Tl₂ScGaCl₆ (R3̄) | r2SCAN+rVV10 | electron band mass: 1.20 m_e
Er₂OBr₃ (C2/m) | r2SCAN+rVV10 | electron band mass: 1.30 m_e